Simulation summary

compound  space group  case  functional  remark  γ_surf [J m-2]
FeUO4  Pbcn  (130) surface  r²SCAN  -  1.1
cubic V3Zr3C (100) surface  Fd-3m, no. 227  -  r²SCAN  -  2.0
orthorhombic yttrium nickelate perovskite (100) surface  -  -  r²SCAN  -  1.5
rhombohedral SnCu4P10 (10-17) surface  R3m, no. 160  -  r²SCAN  perhaps lowered by a distortion  0.8
Y4BiTe3  I4/mmm  (100) surface  r2SCAN+rVV10  -  0.6
Hf2MoSi2  P4/mbm  (210) surface  r²SCAN  -  2.6
tetragonal lithium calcium germanate (001) surface  I-42m, no. 121  -  r²SCAN  -  0.9
Rb2Pb2S3  I213  (211) surface  r2SCAN+rVV10  -  0.3